DFT results

* CS2 (space group Pnma): MACE-MPA-0+D3(BJ) (machine-learned potential) (remark: doubtful: it relaxed to a cell whose proportions differ from the given one's by over 8%) volume per atom 25.3 A^3/atom
* UNi2Al3 (space group P6/mmm): LDA (remark: not the ground state) volume per atom 14.7 A^3/atom
* Cs2ZnCl3F2 (space group Amm2), ε_[010] = -0.5%, uniaxial: r²SCAN volume per atom 27.2 A^3/atom
* CoPd2 (space group C2/m), spins alternating (010) planes: PBEsol volume per atom 13.5 A^3/atom